DFT results

Crystal, System, Theory, Remark, Stable charge with the Fermi level at the VBM of Al0.25Ga0.75N [e], Stable charge with the Fermi level at the CBM of Al0.25Ga0.75N [e]
vacant O site near the interface of SiO2 on both polar faces of Al0.25Ga0.75N, "SiO2/Al0.25Ga0.75N interface #2 (N-polar, (000-1)), 4.7 Å on the amorphous SiO2 side, bonded to 2 Si", r²SCAN, one site in one model; shallow levels aren't counted; its rebonding leaves an atom further out short of a bond, 2, 0.00
"gallium dangling bond bonded to three N with Mg substituted for the gallium atom, near the interface of Si3N4 on the polar faces of Al0.25Ga0.75N", "site in Al0.25Ga0.75N, distance to interface 1 = 0.6 Å, Al0.25Ga0.75N(0001) metal face next to Si3N4", r²SCAN, one site in one model; shallow levels aren't counted; the defect moves or rebonds away from this site, 0.00, -2